DFT results

When ScNi3Zn9 (C2/m) is calculated with DFT (r2SCAN), the phonon-limited resistivity at room temperature along the most conductive direction (r2SCAN, with any spin-orbit correction) is 16.59 μΩ·cm.
When C15 HfW2 (Fd-3m) is calculated with isotropic Eliashberg theory in PBEsol, with spin-orbit coupling, the T<sub>c</sub> (iso. Eliashberg, w/ SOC) is 0.0 K.
When Cd<sub>4</sub>ZnSe<sub>5</sub> (R3m) is calculated with DFT (r2SCAN), the volume per atom is 27.6 Å³ per atom.
We ran Meep, on r2SCAN with the gap of HSE06 on C (Fd-3m) and found that its extinction ratio of the wire-grid polarizer at 193 nm is -0.1 dB and its optical transmittance of the wire grid at a wavelength of 193 nm is 95 %.
We ran linear response in r2SCAN on Pa3Al (I4/mmm) and found that its λ<sub>ep</sub> (r2SCAN) is 0.41.
When Pb2YSbO6 (C2/c) is calculated with hybrid DFT (HSE06), the calculated direct band gap is 3.95 eV and the calculated E<sub>g</sub> (with SOC) is 3.69 eV.
When Sc3TaRh4 (Im-3m) is calculated with DFT (r2SCAN), the volume per atom is 16.4 Å³ per atom.
We ran r2SCAN+U on Cu<sub>2</sub>CoO<sub>4</sub> (Fd-3m) and found that its Λ<sub>50</sub> (r2SCAN+U phonon BTE, 300 K) is 201.7 nm, its relative weight of four-phonon processes in the scattering of heat-conducting phonons at room temperature (r2SCAN+U Boltzmann transport) is 3.8 % and its fraction of bulk lattice thermal conductivity retained at a grain size of 50 nm (300 K, r2SCAN+U) is 29.1 %.
We ran r2SCAN+rVV10 on Ca<sub>3</sub>ZnAl (102) (Cmcm) and found that its electron work function is 2.89 eV.
We ran DFT (r2SCAN) on NaPd2AuSi2 (Imma) and found that its net magnetic moment μ is 0.00 μB/atom.
We ran HSE06+D3 on Cd<sub>2</sub>SeS (I-42d) and found that its ΔE<sub>f</sub> is -0.71 eV/atom.
When YCu2Ge2 (I4/mmm) is calculated with r2SCAN with the coupling to phonons, the electronic heat capacity coefficient γ<sub>el</sub> (r2SCAN functional) is 3.50 mJ/(mol K²).